First-principles data

At the HSE06 + spin-orbit coupling level, Ge/In0.25Al0.75As0.75P0.25 on Ge(110) (remark: this method failed a lab check: barrier for electrons) shows an electron barrier from the first layer into the second of 0.0391 eV.
At the HSE06 + spin-orbit coupling level, the Ga<sub>0.375</sub>Al<sub>0.625</sub>As/GaSb<sub>0.3125</sub>P<sub>0.6875</sub> heterojunction, pseudomorphic on AlAs(110) shows an electron barrier from the first layer into the second of 0.0203 eV, a hole barrier from the first layer into the second of -0.530 eV, a calculated first layer's gap of 1.97 eV and a calculated second layer's gap of 1.46 eV.